First-principles data

When the Au_Mg defect in MgO (space group Fm3̄m, #225) (charge 0, spin 1/2, about D4h symmetry, nucleus: Mg with 6 O at 2.09 to 2.12 Å, 2.99 Å from the atom with the most spin, mean of 4 alike) is calculated with r²SCAN on HSE06 geometries (remark: the isotropic part lacks core polarization), the isotropic ²⁵Mg hyperfine coupling a is 0.80 MHz and the axial ²⁵Mg hyperfine coupling b (A∥ = a + 2b) is -0.10 MHz.